## alpha-Al2O3 [R-3c], F on O's site next to Zn on Al's site, charge +1, spin 1/2, about C1 symmetry, nucleus: O with 3 Al at 1.88 to 1.89 Å and 1 Zn at 2.17 Å, 2.57 Å from the atom with the most spin
r2SCAN on HSE06 geometries results
electric quadrupole interaction constant eQV_zz/h of O-17: 2.73 MHz
site spin magnetisation (Voronoi-cell integration): 0.065 electrons